Computed values

With PBEsol+D3(BJ), we obtain for a sheet of In₂Sb₂Se₃Te₃ in P1 (1L) (remark: doubtful) a WF of 5.32 eV.

With hybrid DFT (HSE06), we obtain for the neutral point defect Ag_Ga in Ag₂InGaTe₄ in I4̄2m (32-atom cell, μi = μi(pure element)) (remark: doubtful: it includes the strain energy of another functional's geometry) a formation energy of 1.96 eV.